We ran r2SCAN+rVV10 on Y$_{8}$Sn$_{3}$GeTe$_{4}$ in R$\bar{3}$m, No. 166 and found that its mean Bader charge (Y) is 1.70 e, its mean Bader charge (Sn) is -1.94 e, its mean Bader charge (Ge) is -2.10 e and its mean Bader charge (Te) is -1.42 e. When CsRbAgBi in P2$_{1}$/m, No. 11 is calculated with r2SCAN+rVV10, the electron mass (along b) is 0.22 m_e, the electron mass (at 15° from c) is 0.27 m_e and the electron mass (at 15° from the normal to the bc plane) is 0.29 m_e. We ran r2SCAN+U+rVV10 shifted to the HSE06 gap on MoF$_{4}$ in P1, No. 1 and found that its refractive index at 589 nm (at 21° from c) is 1.74, its refractive index at 589 nm (at 12° from b) is 1.75 and its refractive index at 589 nm (along a) is 1.81. We ran r2SCAN on La$_{2}$Ni$_{3}$PdP$_{4}$ in P$\bar{4}$m2, No. 115 and found that its reflectance (450 nm) is 45 %, its reflectance (550 nm) is 43 %, its reflectance (633 nm) is 49 % and its reflectance (650 nm) is 49 %. When BaMg$_{2}$As$_{2}$ in I4/mmm, No. 139 is calculated with r2SCAN+rVV10, the shear modulus is 24.8 GPa, the Young's modulus is 63.2 GPa, the Poisson ratio is 0.27, the density is 4.37 g/cm³, the hydrostatic bulk modulus is 45.9 GPa and the universal anisotropy index is 1.3. When Rb$_{2}$Au$_{2}$P$_{2}$S$_{6}$ in C2/m, No. 12 is calculated with r2SCAN+rVV10 shifted to the HSE06 gap, the computed onset above band gap is 0.12 eV, the onset of direct absorption at 10 per μm is 3.73 eV, the direct absorption at 589 nm is 0.00 per μm and the efficiency of an ideal solar cell 0.5 μm thick by direct absorption is 7.7 %. We ran r2SCAN on Ag$_{2}$CrF$_{8}$ in P$\bar{1}$, No. 2 and found that its largest spin moment within a sphere is 1.41 μB. We ran r2SCAN on La$_{2}$CrB$_{10}$ in Pbam, No. 55 and found that its nearest neighbours (B–B) is 1.71 Å, its nearest neighbours (Cr–B) is 2.22 Å and its nearest neighbours (La–B) is 2.95 Å.